Computed values

CuAu-ordered Ga0.5Al0.5As in P-4m2, C-for-Al substitution, atomically ordered alloy by r2SCAN → unpaired-spin count for q = +1 0.0, unpaired-spin count for q = 0 1, unpaired-spin count for q = -1 0.0, local magnetic moment on the C atom in charge state 0, within its PAW sphere 0.14 μ_B
CdI2-type hafnium(IV) sulfide, Ru-for-Hf substitution by r²SCAN+rVV10 (remark: the spin is unsure) → unpaired-spin count for q = +1 3, unpaired-spin count for q = 0 2, unpaired-spin count for q = -1 1, unpaired-spin count for q = -2 0.0, local magnetic moment on the Ru atom in charge state +1, within its PAW sphere 1.81 μ_B, local magnetic moment on the Ru atom in charge state 0, within its PAW sphere 1.47 μ_B
cristobalite-like germanium(IV) selenide in I-42d, interstitial Si by r²SCAN+rVV10 (remark: the spin is unsure; a lower state may be missing) → unpaired-spin count for q = +2 0.0, unpaired-spin count for q = +1 1, unpaired-spin count for q = 0 0.0, unpaired-spin count for q = -1 1, unpaired-spin count for q = -2 0.0, local magnetic moment on the Si atom in charge state +1, within its PAW sphere 0.02 μ_B
orthorhombic ordered Hf0.5Zr0.5O2 in Cmmm, interstitial N by r2SCAN (remark: the spin is unsure; a lower state may be missing) → unpaired-spin count for q = +3 0.0, unpaired-spin count for q = +2 1, unpaired-spin count for q = +1 2, unpaired-spin count for q = 0 1, unpaired-spin count for q = -1 0.0, unpaired-spin count for q = -3 0.0
BN in F-43m, Sn on B's site by r2SCAN → unpaired-spin count for q = +1 0.0, unpaired-spin count for q = 0 1
wurtzite CdSe in P63mc, Ti on Cd's site by r²SCAN+rVV10 (remark: the spin is unsure) → unpaired-spin count for q = +2 0.0, unpaired-spin count for q = +1 1, unpaired-spin count for q = 0 2, local magnetic moment on the Ti atom in charge state +1, within its PAW sphere 0.91 μ_B, local magnetic moment on the Ti atom in charge state 0, within its PAW sphere 1.59 μ_B
alpha-trisilicon tetranitride, C-for-Si substitution, Wyckoff position 6c, coordinated by 4 N at an average distance of 1.74 Å by r2SCAN → unpaired-spin count for q = 0 0.0, unpaired-spin count for q = -1 1, unpaired-spin count for q = -2 0.0, local magnetic moment on the C atom in charge state -1, within its PAW sphere 0.47 μ_B
trigonal yttrium oxide fluoride, Mg-for-Y substitution by r2SCAN → unpaired-spin count for q = +2 1, unpaired-spin count for q = +1 0.0, unpaired-spin count for q = -1 0.0, local magnetic moment on the Mg atom in charge state +2, within its PAW sphere 0.00 μ_B